At the DFT (PBEsol) level, wurtzite Al₀.₇₅Sc₀.₂₅N with Zn on 6.25% of the cation sites and compensating vacancies on 2.08% of the N sites (cell and ions relaxed to zero stress, one Al₃₃Sc₁₂Zn₃N₄₇ SQS cell, single ferroelectric domain) (remark: the same calculation in r2SCAN+rVV10 missed its lab check) shows a piezoelectric constant d33 of 16.6 pm/V, a piezoelectric constant d31 of -6.2 pm/V, a piezoelectric constant d15 of -3.6 pm/V and a piezoelectric constant d33,f of a clamped film (along c) of 9.84 pm/V.
According to DFT (r2SCAN), W-doped polar orthorhombic (Pca2_1) HfO₂ with W on 12.5% of the cation sites and compensating vacancies on 6.25% of the cation sites (fully relaxed (zero stress), one Hf₂₆W₄O₆₄ SQS realization, single ferroelectric domain, Voigt axes 1 ∥ long lattice vector and 3 ∥ P counted from fluorite) (remark: not checked against measurements; uncertain, as one strain is very soft) has a piezoelectric constant d33 of -2.6 pm/V, a piezoelectric constant d31 of -14.4 pm/V, a piezoelectric constant d32 of -1.6 pm/V, a piezoelectric constant d15 of -19.6 pm/V and a piezoelectric constant d24 of 7.3 pm/V.